Within r2SCAN+rVV10, the (100) surface of CaMnF6 (C2/m) (3.9 Å film) is found to have a net spin moment of 0.38 μ_B/atom.

The (001) surface of VNbO4 (C2/m) (6.2 Å film) was studied in PBEsol, where its net spin moment equals 0.33 μ_B/atom.